First-principles data

gamma-Si₃N₄; vdW-DF; relative energy vs. the P63/m polymorph: 166.0 meV per atom